RbF·H2O (space group Pnma) / hybrid DFT (HSE06) / calculated energy gap 7.32 eV
orthorhombic SiSe (space group Pnma) / hybrid DFT (HSE06) / calculated energy gap 0.44 eV
tetragonal ordered Sn$_{0.25}$Ge$_{0.5}$Si$_{0.25}$ (space group P$\bar{4}$m2) / DFT (r2SCAN) / calculated energy gap 0.29 eV
Sr2ZnSi2O7 (space group P-421m) / DD-r2SCANH with spin-orbit coupling / calculated energy gap 7.81 eV
monoclinic K$_{3}$GaS$_{3}$ (space group P2$_{1}$/c) / hybrid DFT (HSE06) / calculated energy gap 3.90 eV
monoclinic Al$_{2}$Te$_{3}$ (space group Cc) / DD-r2SCANH with spin-orbit coupling / calculated energy gap 2.29 eV; vs expt.: Al2Te3 (phase not stated): band gap = 2.5 eV
SrZn2O3 (space group Immm) / r2SCANh / calculated energy gap 2.77 eV
V7W (space group R-3m) / DFT (r2SCAN) / calculated energy gap 0.00 eV
trigonal Au$_{2}$InGaO$_{4}$ (space group P$\bar{3}$m1) / hybrid DFT (HSE06) / calculated energy gap 0.94 eV
tetragonal Sr$_{2}$Nb$_{5}$O$_{9}$ (space group P4/mmm) / DFT (r2SCAN) / calculated energy gap 0.00 eV
orthorhombic ZnAlPSe (space group Pmn2$_{1}$) / hybrid DFT (HSE06) / calculated energy gap 2.84 eV
monoclinic LuMoO$_{4}$ (space group P2/c) / hybrid DFT (HSE06) / calculated energy gap 1.64 eV
hexagonal LaPdSb (space group P6$_{3}$/mmc) / r2SCAN+rVV10 / calculated energy gap 0.00 eV
tetragonal ZrTaN$_{2}$ (space group P4/mmm) / DFT (r2SCAN) / calculated energy gap 0.00 eV
CoC4N2H4Cl2 (space group Cmmm) / hybrid DFT (HSE06) / calculated energy gap 3.02 eV
trigonal BaPt$_{2}$O$_{6}$ (space group P$\bar{3}$1m) / DFT (r2SCAN) / calculated energy gap 0.00 eV